Computed values

Calculations on the point defect Va_Sn[0] (site 1 of 5) in La3ScSn12 (P4/mmm, #123) (32-atom simulation cell) with DFT (r2SCAN) yield a density of states within about 0.4 eV of the Fermi level of 0.525 states/eV per atom.
Calculations on the (100) surface of MnNi2Zn (I4/mmm) (5.6 Å film) with hybrid DFT (HSE06) yield a largest spin moment on one atom of 4.267 μB.
Calculations on the point defect Ta_Nb (site 2 of 2) in β-bismuth orthoniobate (1 of 4 replaced) with optPBE-vdW (remark: doubtful: it includes the strain energy of another functional's geometry) yield a substitution energy of -0.51 eV.
With PBEsol+DMFT, we obtain for the point defect H_i[0] in gillardite (H6Cu3NiO6Cl2) (36-atom simulation cell) a largest lasting moment of a d shell in the paramagnet of 1.852 μB and a largest instantaneous moment of a d shell of 1.889 μB.
Calculations on VCr7 (I4/mmm) with DFT (PBEsol) yield a lowest optical phonon at the zone centre (negative if imaginary) of 191.8 cm⁻¹.
Calculations on the point defect Ti_Hf (next to 3 C and 3 N) in Hf3Zr2C2N3 (C2/m, #12) (1 of 9 replaced) with DFT (r2SCAN) yield a density of states within about 0.4 eV of the Fermi level of 0.224 states/eV per atom.
Calculations on Mg3Si2 (P4/mbm) with DFT (LDA) yield a density of states within about 0.4 eV of the Fermi level of 0.279 states/eV per atom.
Calculations on Sb substituting for Ge (next to 2 Ge and 2 Sn) in Sn5Ge5Si2 (Pm) (1 in 10) with DFT (r2SCAN) yield a density of states within about 0.4 eV of the Fermi level of 0.173 states/eV per atom.
With PBE0-1/3, we obtain for a vanadium dopant on a Cd site (site 4 of 4) in Cd4HgSeTe4 (Cm, #8) (1 of 12 replaced) a computed gap between filled and empty levels of 1.713 eV, a net spin moment of the cell of 3 μB and a largest spin moment on one atom of 2.701 μB.
With EAM (force field), we obtain for TaW5Pt2 (P-4m2, #115) a volume of 16.8 Å³/atom.
Calculations on Mg2NiO3 (P-3m1, #164) with DFT (PBEsol) yield a net magnetic moment of 0.33 μB/atom.
With hybrid DFT (HSE06), we obtain for the point defect Au_Pd (site 2 of 2) in BaPd3Ge (Imma, #74) (1 of 18 replaced) a density of states within about 0.4 eV of the Fermi level of 0.352 states/eV per atom.
Calculations on a neutral Sr interstitial in Sr2MgIn7 (P-4m2) (40-atom cell) with DFT (PBEsol) yield a density of states within about 0.4 eV of the Fermi level of 0.358 states/eV per atom.
Calculations on the point defect Be_Ge in Hf3Ge2 (P4/mbm, #127) (1 of 12 replaced) with DFT (r2SCAN) yield a substitution energy of 1.47 eV.
Calculations on V6IrAu (Pm-3, #200) with r²SCAN+SOC yield a density of states within about 0.4 eV of the Fermi level of 1.011 states/eV per atom.
With r²SCAN+rVV10, we obtain for orthorhombic calcium zirconium trioxide(001) surface (8.3 Å thick layer) an electron affinity of 1.92 eV.